First-principles data

amorphous InGaZnO4 of low density (5.24 g/cm³), O atom (bonded to 3 In; 1.59 Å from the defect) at interstitial H (charge -1; as a hydroxyl; nearest metals Ga at 2.5 Å, In at 2.6 Å, In at 2.8 Å, In at 2.8 Å and In at 3.1 Å); DFT-r2SCAN (remark: not checked against measurements; a learned potential made the glass; metals trap two of the electrons, and in HSE06 such forms are almost never as stable as charge +1; without the cell's charged background, about 0.2 eV higher per unit of positive charge; with the core hole its sign may differ); initial-state chemical shift of the O 1s binding energy from its mean in the defect-free film -0.19 eV; O 1s BE shift (initial state only, same atom, defective minus pristine) 0.27 eV